DFT results

Crystal & Space group & Case & Method & Remark & Maximum host-atom displacement [angstrom] \\
\hline
La$_{2}$ScRh$_{4}$P$_{3}$ & P-4m2, No. 115 & neutral interstitial La (La$_{i}$), 30-site supercell & r2SCAN & - & 1.171 \\
Mg$_{3}$MoO$_{6}$ & R-3, No. 148 & neutral interstitial Mg (Mg$_{i}$), 40-site supercell & HSE06 & - & 0.399 \\
RbTlS & R3m, No. 160 & neutral H interstitial (H$_{i}$), 36-site supercell & HSE06 & - & 0.642 \\
Hf$_{6}$Ir$_{5}$Rh & P-1, No. 2 & neutral interstitial Hf (Hf$_{i}$), 24-site supercell & r2SCAN & - & 1.108 \\
SrRuIrO6 & P312 & neutral Kr interstitial, 27-atom cell & r2SCAN & doubtful & 0.524 \\
SrB2MnO6 & R-3 & neutral Mn interstitial, 40-atom cell & r2SCAN & - & 0.491 \\
Ra$_{2}$ZnBi$_{2}$ & C2/c, No. 15 & neutral Bi-site vacancy (V$_{Bi}$), 30-site supercell & r2SCAN & - & 0.388 \\
ordered Zr$_{0.625}$Ti$_{0.375}$N & P2/m, No. 10 & neutral H interstitial (H$_{i}$), 32-site supercell & r2SCAN & - & 0.139 \\